r²SCAN run on Ti3Cu4Ga4 [Immm] finished: mean Bader charge (Ti) = 1.25 e, mean Bader charge (Cu) = -0.44 e, mean Bader charge (Ga) = -0.50 e
r²SCAN run on La₃Mg₂TaO₉ [P2₁/c] finished: volume = 13 Å³ per atom
r²SCAN run on Y₃AuIn₂ [P4/mmm] finished: states at the Fermi level per eV per atom of its element (Y 4d) = 0.76, states at the Fermi level per eV per atom of its element (Au 5d) = 0.097, states at the Fermi level per eV per atom of its element (In 5s) = 0.039, states at the Fermi level per eV per atom of its element (In 5p) = 0.28
r2SCAN shifted to the HSE06 gap with spin–orbit coupling run on Na3PaI2Cl6 [C2/m] finished: refractive index at 589 nm (along b) = 1.93, refractive index at 589 nm (at 30° from c) = 1.94, refractive index at 589 nm (at 32° from a) = 2.10
r²SCAN run on MnNi₁₄Al [P4/mmm] finished: mean Bader basin volume (Mn) = 9.9 Å³, mean Bader basin volume (Ni) = 11.3 Å³, mean Bader basin volume (Al) = 5.0 Å³
HSE run on AuSbTe4 [C2/m] finished: calculated band gap = 0.0 eV
r2SCAN+rVV10 shifted to the HSE06 gap run on K2NpGeTe4 [P2/m] finished: refractive index at 589 nm (perpendicular to the ab plane) = 2.88, refractive index at 589 nm (along a) = 3.51, refractive index at 589 nm (along b) = 3.69
r²SCAN run on Ca2NbNi3As4 [P-4m2] finished: interband ε2 (0.5 eV) = 34, interband ε2 (0.75 eV) = 21, interband ε2 (1 eV) = 17, interband ε2 (1.25 eV) = 14, interband ε2 (1.5 eV) = 15, interband ε2 (2 eV) = 14
r²SCAN run on SrNiSn₃ [Pmn2₁] finished: interband ε2 (0.5 eV) = 53, interband ε2 (0.75 eV) = 43, interband ε2 (1 eV) = 43, interband ε2 (1.25 eV) = 45, interband ε2 (1.5 eV) = 33, interband ε2 (2 eV) = 28
r2SCAN+rVV10 run on C8H3BrO4Zn [P21/c] finished: distance to the next valence band = 0.00 eV
r2SCAN+U run on Y2CrVO8 [F222] finished: quadrupole coupling size (V) = 5.40 MHz, highest NQR line (V) = 1.15 MHz
r²SCAN run on Ta3W2Cr [Cmmm] finished: magnetic moment = 0.0 μB per atom